Na2Dy2B2TeO10 in P21/c by r²SCAN → Na-projected ⟨ωph⟩ 167 cm⁻¹, Dy-projected ⟨ωph⟩ 146 cm⁻¹, B-projected ⟨ωph⟩ 899 cm⁻¹, Te-projected ⟨ωph⟩ 262 cm⁻¹, O-projected ⟨ωph⟩ 480 cm⁻¹